Calculated properties

At the PBEsol on HSE06 geometries level, Fe on Ga's site next to a vacancy of N in wurtzite GaN [P63mc] (charge +2, spin 2, about Cs symmetry, nucleus: Ga with 3 N at 1.87 to 1.88 Å, 3.66 Å from the atom with the most spin) (remark: the isotropic part lacks core polarization) shows a gallium-69 contact hyperfine constant of 1.22 MHz and an axial hyperfine coupling constant b of ⁶⁹Ga (with A∥ = a + 2b) of -1.36 MHz.

According to PBEsol on HSE06 geometries, interstitial O next to interstitial O in β-Ga2O3 [C2/m] (charge -1, spin 1/2, about Ci symmetry, nucleus: Ga with 6 O at 1.93 to 2.13 Å, 2.6 Å from the atom with the most spin, mean of 2 alike) (remark: this charge is never the stable one; the isotropic part lacks core polarization) has a gallium-69 contact hyperfine constant of -6.30 MHz and an axial hyperfine coupling constant b of ⁶⁹Ga (with A∥ = a + 2b) of 0.81 MHz.

According to DD-PBE0 on HSE06 geometries, substitutional F on the O site adjacent to an interstitial F atom (F_O–F_i) in InGaZnO4 (IGZO) [No. 10] (Ga and Zn ordered in rows, charge +1, spin 1/2, on the O site with 2 Ga and 2 Zn at a mean 1.99 Å, about C1 symmetry, nucleus: Ga with 4 O at 1.81 to 1.86 Å, 1.81 Å from the atom with the most spin) (remark: the isotropic part lacks core polarization) has a gallium-69 contact hyperfine constant of -63.2 MHz and an axial hyperfine coupling constant b of ⁶⁹Ga (with A∥ = a + 2b) of -0.92 MHz.

At the r²SCAN on HSE06 geometries level, a Ga antisite on the As site (Ga_As) in zinc-blende gallium arsenide [No. 216] (charge +1, spin 3/2, about Td symmetry, nucleus: Ga with 3 As at 2.44 Å and 1 Ga at 2.56 Å, 2.56 Å from the atom with the most spin, mean of 4 alike) (remark: the ground state is unsure; the isotropic part lacks core polarization; in a test radical the isotropic part was over 25% off the all-electron value) shows a gallium-69 contact hyperfine constant of 53.1 MHz and an axial hyperfine coupling constant b of ⁶⁹Ga (with A∥ = a + 2b) of 20.4 MHz.